HSE06-D3(BJ) on r²SCAN+rVV10 geometries run on monolayer WSSe (S-W-Se from bottom to top) on monolayer MoSe2 with AbA CbC stacking, stacking listed bottom to top, anions in uppercase, layers strained to a common in-plane lattice constant (remark: not checked against measurements; sensitive to the layer spacing, which this method didn't relax) finished: energy measured from that of the AbA BaB registry = 20.16 meV per unit cell
HSE06-D3(BJ) on r²SCAN+rVV10 geometries run on bilayer of MoSSe (Se-Mo-S from the bottom) on MoSe2 midway between AbA BaB and AbA CbC stacking, stacking listed bottom to top, anions in uppercase, layers strained to a common in-plane lattice constant (remark: not checked against measurements; sensitive to the layer spacing, which this method didn't relax) finished: energy measured from that of the AbA BaB registry = 39.76 meV per unit cell
optB86b-vdW run on bilayer of WSSe (S-W-Se from the bottom) in AbA CbC stacking, site order: bottom to top, uppercase = anion (remark: not checked against measurements; sensitive to the choice of valence shells) finished: energy measured from that of the AbA BaB registry = 21.18 meV per unit cell, interlayer spacing d (between the facing atomic planes) = 3.226 Å
r²SCAN+rVV10 run on Janus S–Mo–Te monolayer (H-MoSTe) placed S face down on single-layer MoSe2 with the AbA CbC stacking pattern, stacking listed bottom to top, anions in uppercase, layers strained to a common in-plane lattice constant (remark: not checked against measurements) finished: energy measured from that of the AbA BaB registry = 8.78 meV per unit cell, interlayer spacing d (between the facing atomic planes) = 3.150 Å, ΔV (top vacuum − bottom vacuum) = 1412.2 mV, interlayer shear frequency ωS in the rigid-layer model = 15.0 cm^-1, rigid-layer breathing mode frequency = 27.3 cm^-1, bottom-to-top interlayer electron transfer Δn = 3.86 ×10¹² cm⁻²
optB86b-vdW run on antiparallel bilayer of WSe2 in AbA AcA stacking, site order: bottom to top, uppercase = anion (remark: not checked against measurements; sensitive to the choice of valence shells) finished: energy measured from that of the AbA BaB registry = 73.21 meV per unit cell, interlayer spacing d (between the facing atomic planes) = 3.769 Å
optB86b-vdW run on a bilayer of WSSe (S-W-Se from the bottom) on MoSSe (Se-Mo-S from the bottom) midway between AbA BaB and AbA CbC stacking, sites lettered from the bottom, anions in capitals, strained to a common lattice (remark: not checked against measurements; sensitive to the choice of valence shells) finished: energy measured from that of the AbA BaB registry = 18.19 meV per unit cell, interlayer spacing d (between the facing atomic planes) = 3.153 Å
r²SCAN+rVV10 run on bilayer of H-WSTe (Te-W-S from the bottom) on WSe2 with its upper layer shifted 5/12 of the cell's long diagonal from AbA AcA stacking, sites lettered from the bottom, anions in capitals, strained to a common lattice, AbA BaB is at 1/3 (remark: not checked against measurements) finished: energy measured from that of the AbA BaB registry = 12.69 meV per unit cell, interlayer spacing d (between the facing atomic planes) = 3.511 Å, ΔV (top vacuum − bottom vacuum) = -1382.8 mV